DFT results

Mg3Pt12Bi in P4/mmm, neutral Mg vacancy (site 2 of 2), 32-atom cell, from the pure elements | DFT-r2SCAN | formation energy 3.33 eV